Calculated properties

CsCl-type SrO; rSCAN; electron effective mass m*: 0.51 m0; vs measured: SrO (Fm-3m): electron mass 0.77 m_e (polaron, Hall mobility)
In2Ga4Te5Se (Cm); rev-vdW-DF2; electron effective mass m*: 0.12 m0
wurtzite ZnTe (P6_3mc), ε_biax = +1.5% in the (11-20) plane; PBEsol; electron effective mass m*: 0.08 m0; vs measured: unstrained ZnTe (cubic, F-43m): electron mass 0.122 m_e
monoclinic ordered Al0.75Ga0.25O (C2), ε_biax = +1% in the (001) plane; r2SCAN (remark: doubtful); electron effective mass m*: 0.87 m0
orthorhombic MgScNO (Pbcm), at 4.5 gigapascals; HSE06; electron effective mass m*: 0.62 m0
tetragonal zircon BiVO4 (I41/amd), +1.6% biaxial strain in the (100) plane; PBEsol (remark: doubtful); electron effective mass m*: 1.21 m0
rhombohedral LuSiO (R-3m); mBJ (remark: doubtful); electron effective mass m*: 0.31 m0
monoclinic TeSO4 (C2/c); rev-vdW-DF2 (remark: doubtful); electron effective mass m*: 1.66 m0
monoclinic Ga3Al3Sb2PAs3 (Cm), uniaxial strain ∥ [100]: -1.5%; SCAN; electron effective mass m*: 0.23 m0
monoclinic ordered MoTe1.75Se0.25 (Cm), ε_biax = -3.6% in the (100) plane; r2SCAN+rVV10 (remark: doubtful); electron effective mass m*: 0.43 m0
orthorhombic Ge2N2O (Cmc2_1); LDA; electron effective mass m*: 0.32 m0
monoclinic Sn2Ta2O7 (C2/m), ε_biax = +1% in the (001) plane; r2SCAN; electron effective mass m*: 1.08 m0